Ni3RhPt4 in I4/mmm by r2SCAN meta-GGA → electrons per atom (filled shells, Ni 3d) 8.7, band centre from the Fermi level (filled shells, Ni 3d) -2.10 eV, electrons per atom (filled shells, Rh 4d) 8.3, band centre from the Fermi level (filled shells, Rh 4d) -2.66 eV, electrons per atom (filled shells, Pt 5d) 9.0, band centre from the Fermi level (filled shells, Pt 5d) -3.75 eV
RbIrCdIn2 in P4/mmm by r2SCAN meta-GGA → electrons per atom (filled shells, Rb 4p) 6.0, band centre from the Fermi level (filled shells, Rb 4p) -13.10 eV, electrons per atom (filled shells, Ir 5d) 8.2, band centre from the Fermi level (filled shells, Ir 5d) -2.90 eV, electrons per atom (filled shells, Cd 4d) 10, band centre from the Fermi level (filled shells, Cd 4d) -9.07 eV
Pt2RhO6 in C2/m by r2SCAN+rVV10 → electrons per atom (filled shells, Pt 5d) 7.6, band centre from the valence band top (filled shells, Pt 5d) -3.85 eV, electrons per atom (filled shells, Rh 4d) 7.0, band centre from the valence band top (filled shells, Rh 4d) -2.83 eV, electrons per atom (filled shells, O 2p) 4.8, band centre from the valence band top (filled shells, O 2p) -4.18 eV
ScZn in Pnma, no. 62 by r2SCAN meta-GGA → electrons per atom (filled shells, Sc 3d) 2.2, band centre from the Fermi level (filled shells, Sc 3d) -1.59 eV, electrons per atom (filled shells, Zn 3d) 9.9, band centre from the Fermi level (filled shells, Zn 3d) -7.39 eV
CuAuIn2S4 in Fmm2, no. 42 by r2SCAN meta-GGA → electrons per atom (filled shells, In 5p) 1.5, electrons per atom (filled shells, S 3p) 4.7, band centre from the valence band top (filled shells, S 3p) -3.53 eV
In7Sn3 in C2/m, no. 12 by r2SCAN meta-GGA → electrons per atom (filled shells, In 5s) 1.3, band centre from the Fermi level (filled shells, In 5s) -4.67 eV, electrons per atom (filled shells, In 5p) 1.7, band centre from the Fermi level (filled shells, In 5p) -3.54 eV, electrons per atom (filled shells, Sn 5s) 1.5, band centre from the Fermi level (filled shells, Sn 5s) -6.84 eV
YPSe3S in P-1, no. 2 by r2SCAN+rVV10 → electrons per atom (filled shells, Y 4d) 1.7, electrons per atom (filled shells, P 3p) 2.9, electrons per atom (filled shells, Se 4p) 4.4, band centre from the valence band top (filled shells, Se 4p) -2.03 eV, electrons per atom (filled shells, S 3p) 4.6, band centre from the valence band top (filled shells, S 3p) -2.80 eV
TlCoPuS3 in P21/m by r2SCAN meta-GGA → electrons per atom (filled shells, Tl 6s) 1.9, band centre from the valence band top (filled shells, Tl 6s) -4.93 eV, electrons per atom (filled shells, Tl 6p) 0.8, electrons per atom (filled shells, Co 3d) 7.6, band centre from the valence band top (filled shells, Co 3d) -2.51 eV, electrons per atom (filled shells, Pu 6d) 2.2
Y2Pd2In in Cmmm, no. 65 by r2SCAN meta-GGA → electrons per atom (filled shells, In 5p) 2.3, band centre from the Fermi level (filled shells, In 5p) -2.02 eV
HfPdAuIn in F-43m, no. 216 by r2SCAN meta-GGA → electrons per atom (filled shells, In 5s) 1.1, band centre from the Fermi level (filled shells, In 5s) -6.69 eV, electrons per atom (filled shells, In 5p) 2.6, band centre from the Fermi level (filled shells, In 5p) -3.53 eV
Ti2MnCo in Fm-3m, no. 225 by r2SCAN meta-GGA → electrons per atom (filled shells, Ti 3d) 2.9, band centre from the Fermi level (filled shells, Ti 3d) -2.16 eV, electrons per atom (filled shells, Mn 3d) 6.1, band centre from the Fermi level (filled shells, Mn 3d) -1.46 eV, electrons per atom (filled shells, Co 3d) 7.8, band centre from the Fermi level (filled shells, Co 3d) -2.41 eV
AgCrTiS4 in I212121, no. 24 by r2SCAN meta-GGA → electrons per atom (filled shells, Ag 4d) 9.7, band centre from the valence band top (filled shells, Ag 4d) -3.80 eV, electrons per atom (filled shells, Cr 3d) 4.7, band centre from the valence band top (filled shells, Cr 3d) -2.48 eV, electrons per atom (filled shells, Ti 3d) 2.5, band centre from the valence band top (filled shells, Ti 3d) -3.36 eV
C36H30Br2MnO2P2 in P1 by r2SCAN+rVV10 → electrons per atom (filled shells, Mn 3d) 5.2, band centre from the valence band top (filled shells, Mn 3d) -1.43 eV, electrons per atom (filled shells, H 1s) 0.7, band centre from the valence band top (filled shells, H 1s) -6.13 eV, electrons per atom (filled shells, C 2p) 2.9, band centre from the valence band top (filled shells, C 2p) -4.97 eV
MoFeRhPt in I-4m2, no. 119 by r2SCAN meta-GGA → electrons per atom (filled shells, Mo 4d) 5.2, band centre from the Fermi level (filled shells, Mo 4d) -3.15 eV, electrons per atom (filled shells, Fe 3d) 6.5, band centre from the Fermi level (filled shells, Fe 3d) -3.25 eV, electrons per atom (filled shells, Rh 4d) 8.3, band centre from the Fermi level (filled shells, Rh 4d) -3.18 eV
Ba2Ga4AlGe3 in P-4m2, no. 115 by r2SCAN meta-GGA → electrons per atom (filled shells, Ba 5p) 5.9, band centre from the Fermi level (filled shells, Ba 5p) -14.19 eV, electrons per atom (filled shells, Ga 4s) 1.2, band centre from the Fermi level (filled shells, Ga 4s) -6.53 eV, electrons per atom (filled shells, Ga 4p) 2.2, band centre from the Fermi level (filled shells, Ga 4p) -3.93 eV
CrTcF6 in C2/m by r2SCAN+U → electrons per atom (filled shells, Cr 3d) 3.9, band centre from the valence band top (filled shells, Cr 3d) -4.60 eV, electrons per atom (filled shells, Tc 4d) 4.9, band centre from the valence band top (filled shells, Tc 4d) -3.48 eV, electrons per atom (filled shells, F 2p) 5.6, band centre from the valence band top (filled shells, F 2p) -6.81 eV
NiPdTe4 in P2/m, no. 10 by r2SCAN+rVV10 → electrons per atom (filled shells, Ni 3d) 8.8, band centre from the Fermi level (filled shells, Ni 3d) -2.51 eV, electrons per atom (filled shells, Pd 4d) 9.1, band centre from the Fermi level (filled shells, Pd 4d) -3.91 eV, electrons per atom (filled shells, Te 5s) 1.9, band centre from the Fermi level (filled shells, Te 5s) -11.77 eV
CaAg2SbS4 in I-4m2, no. 119 by r2SCAN meta-GGA → electrons per atom (filled shells, Ag 4d) 9.8, band centre from the Fermi level (filled shells, Ag 4d) -3.45 eV, electrons per atom (filled shells, Sb 5s) 1.8, band centre from the Fermi level (filled shells, Sb 5s) -8.80 eV, electrons per atom (filled shells, Sb 5p) 2.3, electrons per atom (filled shells, S 3p) 4.9
Ga2(SO4)(TeO3)(OH)2 in P21/m by r2SCAN+rVV10 → electrons per atom (filled shells, Ga 4s) 0.5, band centre from the valence band top (filled shells, Ga 4s) -6.52 eV, electrons per atom (filled shells, Ga 4p) 0.8, band centre from the valence band top (filled shells, Ga 4p) -4.54 eV, electrons per atom (filled shells, H 1s) 0.3, band centre from the valence band top (filled shells, H 1s) -5.87 eV
PdSnGe in F-43m by r2SCAN meta-GGA → electrons per atom (filled shells, Pd 4d) 9.3, band centre from the Fermi level (filled shells, Pd 4d) -3.93 eV, electrons per atom (filled shells, Sn 5s) 1.4, band centre from the Fermi level (filled shells, Sn 5s) -7.46 eV, electrons per atom (filled shells, Sn 5p) 2.3, band centre from the Fermi level (filled shells, Sn 5p) -3.79 eV
Sr2Au6SnSi in Pmmn, no. 59 by r2SCAN meta-GGA → electrons per atom (filled shells, Si 3p) 3.4, band centre from the Fermi level (filled shells, Si 3p) -4.14 eV
Cr2XeF10 in P-1 by r2SCAN+U+rVV10 → electrons per atom (filled shells, Cr 3d) 3.7, band centre from the valence band top (filled shells, Cr 3d) -3.54 eV, electrons per atom (filled shells, Xe 5p) 4.6, band centre from the valence band top (filled shells, Xe 5p) -2.64 eV, electrons per atom (filled shells, F 2p) 5.5, band centre from the valence band top (filled shells, F 2p) -3.48 eV
BaY4Zn5 in P4/mmm, no. 123 by r2SCAN meta-GGA → electrons per atom (filled shells, Ba 5p) 6.0, band centre from the Fermi level (filled shells, Ba 5p) -14.12 eV, electrons per atom (filled shells, Y 4d) 2.5, band centre from the Fermi level (filled shells, Y 4d) -1.70 eV, electrons per atom (filled shells, Zn 3d) 9.9, band centre from the Fermi level (filled shells, Zn 3d) -7.19 eV
Rh2GeSb in Pmn21 by r2SCAN meta-GGA → electrons per atom (filled shells, Rh 4d) 8.4, band centre from the Fermi level (filled shells, Rh 4d) -2.89 eV, electrons per atom (filled shells, Ge 4s) 1.5, band centre from the Fermi level (filled shells, Ge 4s) -8.99 eV, electrons per atom (filled shells, Ge 4p) 2.6, band centre from the Fermi level (filled shells, Ge 4p) -3.71 eV
TlHgScCl6 in P-31c by r2SCAN+rVV10 → electrons per atom (filled shells, Cl 3p) 5.5, band centre from the valence band top (filled shells, Cl 3p) -2.11 eV
LaNiPtSn2 in P4/nmm, no. 129 by r2SCAN meta-GGA → electrons per atom (filled shells, Pt 5d) 9.1, band centre from the Fermi level (filled shells, Pt 5d) -3.31 eV, electrons per atom (filled shells, Sn 5s) 1.4, band centre from the Fermi level (filled shells, Sn 5s) -7.80 eV, electrons per atom (filled shells, Sn 5p) 2.8, band centre from the Fermi level (filled shells, Sn 5p) -3.09 eV
Sm3Os4Ge13 in Pm-3n, no. 223 by r2SCAN meta-GGA → electrons per atom (filled shells, Ge 4p) 2.6, band centre from the Fermi level (filled shells, Ge 4p) -3.44 eV
Ba3CaZn2 in P4mm, no. 99 by r2SCAN meta-GGA → electrons per atom (filled shells, Ba 5p) 6.0, band centre from the Fermi level (filled shells, Ba 5p) -14.36 eV, electrons per atom (filled shells, Zn 3d) 10, band centre from the Fermi level (filled shells, Zn 3d) -7.13 eV
CsCl-type CsF in Pm-3m by r2SCAN meta-GGA → electrons per atom (filled shells, Cs 5p) 5.9, band centre from the valence band top (filled shells, Cs 5p) -5.60 eV, electrons per atom (filled shells, F 2p) 5.9, band centre from the valence band top (filled shells, F 2p) -0.33 eV
La2NiRhO6 in P21/c by r2SCAN+U → electrons per atom (filled shells, Rh 4d) 7.0, band centre from the valence band top (filled shells, Rh 4d) -3.22 eV, electrons per atom (filled shells, O 2p) 4.9, band centre from the valence band top (filled shells, O 2p) -3.13 eV
BiZnFeO5 in P21/c, no. 14 by r2SCAN+U → electrons per atom (filled shells, Fe 3d) 5.6, band centre from the valence band top (filled shells, Fe 3d) -5.64 eV, electrons per atom (filled shells, O 2p) 5.1, band centre from the valence band top (filled shells, O 2p) -2.72 eV
Sc6PN2S3 in C2/m, no. 12 by r2SCAN meta-GGA → electrons per atom (filled shells, Sc 3d) 1.7, band centre from the Fermi level (filled shells, Sc 3d) -3.44 eV, electrons per atom (filled shells, P 3p) 4.0, band centre from the Fermi level (filled shells, P 3p) -3.55 eV, electrons per atom (filled shells, N 2p) 4.3, band centre from the Fermi level (filled shells, N 2p) -4.20 eV